Calculated properties

Within hybrid DFT (HSE06), orthorhombic MgGeN2 (No. 33) is found to have a least vertical distance from the electrons' band to the next, near its edge, in HSE06, up to 5 eV of 2.31 eV.
Within hybrid DFT (HSE06), alpha-VAg3O4 is found to have a least vertical distance from the electrons' band to the next, near its edge, in HSE06, up to 5 eV of 0.87 eV and a mean mass of the heavier carrier in HSE06 of 1.54 mₑ.
Ba2GeAs2 (P21/c) was studied in hybrid DFT (HSE06), where its least vertical distance from the electrons' band to the next, near its edge, in HSE06, up to 5 eV equals 0.16 eV.
GaZn2O2N (No. 186) was studied in hybrid DFT (HSE06), where its least vertical distance from the electrons' band to the next, near its edge, in HSE06, up to 5 eV equals 1.19 eV.
Within hybrid DFT (HSE06), Mo2MgO4 (No. 227) (remark: without spin-orbit coupling) is found to have a least vertical distance from the electrons' band to the next, near its edge, in HSE06, up to 5 eV of 0.19 eV.
Within hybrid DFT (HSE06), ReNa2Br6 (No. 148) (remark: without spin-orbit coupling) is found to have a least vertical distance from the electrons' band to the next, near its edge, in HSE06, up to 5 eV of 0.02 eV and a mean electron mass within the layers in HSE06 of 4.57 mₑ.
AlZnAsS (No. 160) was studied in hybrid DFT (HSE06), where its least vertical distance from the electrons' band to the next, near its edge, in HSE06, up to 5 eV equals 1.35 eV.
stannite HgCu2GeTe4 was studied in hybrid DFT (HSE06), where its least vertical distance from the electrons' band to the next, near its edge, in HSE06, up to 5 eV equals 1.53 eV.